Simulation summary

[transition-state theory on HSE06-D3(BJ)//r2SCAN+rVV10] α-cristobalite SiO2(101) with 4.9 single silanols per nm², MoCl5 adsorbed, 1.63 nm² cell (remark: not checked against measurements; includes a surface proton's move): kB T² d ln k_des/dT for molecular desorption at 250 °C = 1.14 eV, decadic logarithm of the molecular desorption rate constant in s⁻¹ at 150 °C = 5.2, decadic logarithm of the molecular desorption rate constant in s⁻¹ at 250 °C = 7.8, decadic logarithm of the molecular desorption rate constant in s⁻¹ at 350 °C = 9.5, decadic logarithm of the molecular desorption rate constant in s⁻¹ at 450 °C = 10.8